First-principles data

4H-SiC (space group P63mc), C on Si's site next to Mg on Si's site, 4H polytype, charge 0, C1 but nearly Cs symmetry, local vibrational mode: the 4th highest of 4, mostly of atoms other than the defect's C, in a phonon gap by r2SCAN (remark: the ground state's spin is unsure) → fraction of the mode's kinetic energy on one C atom 1.42 Å from the defect C atom 0.33, fraction of the mode's kinetic energy on one C atom 1.56 Å from the defect C (larger fraction of 2 such atoms) 0.10, fraction of the mode's kinetic energy on a nearby C atom 0.09, kinetic energy distribution (KED) fraction of the mode for C at 1.56 Å from the defect C (lower-share atom of 2) 0.07, proportion of the vibrational mode's kinetic energy localised on the carbon of the defect 0.06
gallium arsenide, H_{i}–N_{As} center, charge +1, C3v symmetry, local vibrational mode: the highest of 4, mainly a stretch of N-H by r2SCAN → proportion of the vibrational mode's kinetic energy localised on the hydrogen of the defect 0.94, proportion of the vibrational mode's kinetic energy localised on the nitrogen of the defect 0.07, tilt of the defect H atom's oscillation direction away from ⟨111⟩ 0 °
ordered Hf0.5Zr0.5O2 (space group Pc), H_{i}–F_{O} center, polar orthorhombic phase, Hf and Zr in alternate (001) planes, charge -2, at a 3-fold site of O, C1 symmetry, local vibrational mode: the 3rd highest of 3 by r2SCAN → proportion of the vibrational mode's kinetic energy localised on the hydrogen of the defect 0.80, modal KE fraction (O neighbour, 2.35 Å from defect H) 0.04, modal KE fraction (O neighbour, 2.10 Å from defect H) 0.03
tetragonal rutile tin dioxide, H_{i}–In_{Sn} center, charge 0, C1 symmetry, local vibrational mode: the 2nd highest of 3, a bend or wag of H across its bond to O by r2SCAN → proportion of the vibrational mode's kinetic energy localised on the hydrogen of the defect 0.95, modal KE fraction (O neighbour, 0.98 Å from defect H) 0.04, tilt of the defect H atom's oscillation direction away from the c-axis 82 °
diamond cubic Si (space group Fd-3m), S on Si's site next to interstitial F, charge +1, C1 symmetry, local vibrational mode: the only one, mainly a stretch of Si-F by r2SCAN → proportion of the vibrational mode's kinetic energy localised on the fluorine of the defect 0.63, kinetic energy fraction of the mode localized on a Si neighbor at 1.62 Å from the defect F 0.36, tilt of the defect F atom's oscillation direction away from ⟨111⟩ 6 °
aluminum nitride, C_{i} center, charge +4, C3v symmetry, local vibrational mode: the highest of 2, 2-fold degenerate by r2SCAN → proportion of the vibrational mode's kinetic energy localised on the carbon of the defect 0.70, KE(N)/KE(mode) for N at 1.38 Å from defect C (maximum over 3 such atoms) 0.08, KE(N)/KE(mode) for N at 1.38 Å from defect C (2nd highest ratio of 3 such atoms) 0.08, KE(N)/KE(mode) for N at 1.38 Å from defect C (3rd highest ratio of 3 such atoms) 0.08
β-silicon nitride (space group P63/m), Ge_{Si}–C_{Si} center, charge 0, Cs symmetry, local vibrational mode: the 2nd highest of 4, in a phonon gap by r2SCAN → proportion of the vibrational mode's kinetic energy localised on the carbon of the defect 0.30, modal KE fraction (N neighbour, 1.56 Å from defect C) 0.18, modal KE fraction (N neighbour, 1.50 Å from defect C) 0.15, fraction of the mode's kinetic energy on an N atom 1.54 Å from the defect's C (larger fraction of 2 such atoms) 0.05, KE(N)/KE(mode) for N at 1.54 Å from defect C (lower ratio of 2 such atoms) 0.04, tilt of the defect C atom's oscillation direction away from the c-axis 90 °
molybdenite (molybdenum disulfide) (space group P63/mmc), H_{i}–O_{S} center, 2H polytype, at the measured lattice, charge +1, C3v symmetry, local vibrational mode: the highest of 3, mainly a stretch of O-H by r2SCAN → proportion of the vibrational mode's kinetic energy localised on the hydrogen of the defect 0.94, proportion of the vibrational mode's kinetic energy localised on the oxygen of the defect 0.06, tilt of the defect H atom's oscillation direction away from the c-axis 0 °
low quartz (silica), Ge_{Si}–C_{Si} center, charge 0, C1 symmetry, local vibrational mode: the 4th highest of 5, in a phonon gap by r2SCAN → KE(O)/KE(mode) for O at 1.40 Å from defect C (lower ratio of 2 such atoms) 0.03, normalised kinetic energy distribution (KED) weight of the Si atom contributing 3rd most to the mode out of 3 nearby 0.03, tilt of the defect C atom's oscillation direction away from the c-axis 71 °
IGZO (space group P2/m), Si_{Ga} center, Ga and Zn ordered in rows, charge +1, Cs symmetry, local vibrational mode: the 3rd highest of 4, mainly a stretch of O-Si by r2SCAN → modal KE fraction (O neighbour, 1.68 Å from defect Si) 0.64, proportion of the vibrational mode's kinetic energy localised on the silicon of the defect 0.10, fraction of the mode's kinetic energy on an O atom 1.66 Å from the defect's Si (larger fraction of 2 such atoms) 0.09, KE(O)/KE(mode) for O at 1.66 Å from defect Si (lower ratio of 2 such atoms) 0.09, modal KE fraction (O neighbour, 1.64 Å from defect Si) 0.05
bixbyite indium oxide (space group Ia-3), C_{O}–C_{O} center, charge +4, C1 symmetry, local vibrational mode: the highest of 6 found about its light atoms, shared by the defect's C and C by r2SCAN (remark: further local modes may be missing) → mode KE fraction carried by the defect C closest to O 0.66, mode kinetic energy fraction on the defect C closest to C 0.31, angular deviation of the atomic motion from ⟨111⟩ for the defect C with the shortest C–O distance 18 °
alpha-Al2O3 (space group R-3c), C on Al's site next to Ca on Al's site, charge -2, C1 symmetry, local vibrational mode: the highest of 2, mainly a stretch of O-C by r2SCAN → proportion of the vibrational mode's kinetic energy localised on the carbon of the defect 0.59, modal KE fraction (O neighbour, 1.31 Å from defect C) 0.36, tilt of the defect C atom's oscillation direction away from the c-axis 50 °
anatase (titanium dioxide), H_{i}–H_{i} center, charge +2, C2h symmetry, local vibrational mode: the 2nd highest of 4, shared by the defect's H and H by r2SCAN → fraction of the mode's kinetic energy on the other of the two defect H atoms 0.70, kinetic energy distribution (KED) fraction for one of the two H atoms in the defect 0.25, modal KE fraction (O neighbour, 0.98 Å from defect H) 0.04, angle between the c axis and the displacement of the other of the two H atoms in the defect 84 °
zinc oxide, H_{i}–V_{Zn} center, charge -1, Cs symmetry, local vibrational mode: the 3rd highest of 5 found about its light atoms, a bend or wag of H across its bond to O by r2SCAN (remark: further local modes may be missing) → proportion of the vibrational mode's kinetic energy localised on the hydrogen of the defect 0.91, modal KE fraction (O neighbour, 0.98 Å from defect H) 0.07, tilt of the defect H atom's oscillation direction away from the c-axis 84 °
gallium nitride, Zn_{Ga}–B_{Ga} center, charge -1, C1 symmetry, local vibrational mode: the 3rd highest of 8 by r2SCAN (remark: may lie within the host's longitudinal optical band) → proportion of the vibrational mode's kinetic energy localised on the boron of the defect 0.27, modal KE fraction (N neighbour, 1.70 Å from defect B) 0.13, modal KE fraction (N neighbour, 1.68 Å from defect B) 0.10, mode kinetic energy fraction on the larger contributor of 2 nearby N atoms 0.08, modal KE fraction (N neighbour, 1.60 Å from defect B) 0.07, mode kinetic energy fraction on the smaller contributor of 2 nearby N atoms 0.03
magnesium oxide, H_{i}–B_{Mg} center, charge +2, Cs symmetry, local vibrational mode: the 5th highest of 7, mostly of atoms other than the defect's H and B by r2SCAN → KE(O)/KE(mode) for O at 1.40 Å from defect B (maximum over 3 such atoms) 0.32, KE(O)/KE(mode) for O at 1.40 Å from defect B (2nd highest ratio of 3 such atoms) 0.31, KE(O)/KE(mode) for O at 1.40 Å from defect B (3rd highest ratio of 3 such atoms) 0.31, proportion of the vibrational mode's kinetic energy localised on the hydrogen of the defect 0.02